DFT results

We ran optB88-vdW on a neutral H interstitial in La2Ru5Si4 (Fmmm) (33-atom cell) (remark: doubtful: the average over energy may be far from the value at the Fermi level itself, and can even change the other way) and found that its DOS near EF (about ±0.4 eV) is 0.330 states/eV per atom.
We ran DFT-r2SCAN on neutral V_{Y} in YFe₂GeP (I4mm) (25-atom cell, from the pure elements) and found that its energy of formation is 4.47 eV.
We ran HISS on a V₃W(110) slab (Fm3̄m) (6.4 Å film) and found that its work function is 5.09 eV.
When Ga2Te5 (I4/m) is calculated with DFT-HSE06, the elastic stiffness c44 is 14.04 GPa, the ν_VRH is 0.111, the polycrystalline longitudinal elastic wave velocity vl is 2.579 km s⁻¹, the polycrystalline transverse sound velocity is 1.706 km s⁻¹ and the Debye temperature from elastic constants is 174.3 K.
We ran DFT-HSE06 on Ti_{Ta} in gadolinium tantalate (P2/c) (1 in 4) (remark: doubtful: it includes the strain energy of another functional's geometry) and found that its substitution energy E_sub is 2.95 eV.
We ran DFT-HSE06 on the (100) surface of Ca3Mg2Al7 (C2/m) (4.6 Å film) (remark: doubtful) and found that its DOS near EF (about ±0.2 eV) is 0.413 states/eV per atom.
When a Fe₅Pd₇(100) slab (C2/m) (19.8 Å film) is calculated with r2SCAN+rVV10, the total magnetic moment per atom is 1.52 Bohr magnetons per atom.
When CsCaN₃O₆ (R3) is calculated with DFT-r2SCAN, the unit-cell parameter a is 7.814 Å and the cell parameter along the c axis is 9.597 Å.
We ran SevenNet-0 (machine-learned potential) on Fe₃Ga₂Si₄ (Cmcm) and found that its volume per atom is 12.5 Å^3/atom.
When P substituting for Al in delafossite AgAlO2 (R-3m) (1 in 7) is calculated with DFT-PBEsol, the substitution energy E_sub is 4.70 eV.
We ran DFT-HSE06 on a neutral Li interstitial in TlMnSbI6 (P312) (27-atom cell, from the pure elements) (remark: doubtful: it includes the strain energy of another functional's geometry) and found that its energy of formation is -0.46 eV.
When a Sc₂InN₃(001) slab (P4/nmm) (13.6 Å film) is calculated with DFT-r2SCAN, the VBM depth below vacuum is 4.22 eV.
When a Sc₂InN(101̄0) slab (P6₃/mmc) (5.6 Å film) is calculated with DFT-r2SCAN, the surface energy σ is 1.59 J/m2.
We ran DFT-HSE06 on RhCoZnSn (F-43m) and found that its total magnetic moment per atom is 0.38 Bohr magnetons per atom.
When Zr5Cu2Al (I4/mmm) is calculated with DFT-HSE06, the DOS near EF (about ±0.2 eV) is 0.651 states/eV per atom.
When Fe6Co2Pt (Immm) is calculated with PET-OMat-S (machine-learned potential), the ΔEf is -0.05 eV/atom.